| Compound | Functional | Remark | d_Hf–N of the adsorbed species [Å] | d_N–H of the adsorbed species [Å] |
|---|---|---|---|---|
| adsorbed Hf(NH₂)(HF)F₃ on Hf/N-terminated HfN(100) | rev-vdW-DF2 | some starts fell apart, so it may be short-lived | 2.16 | 1.02 |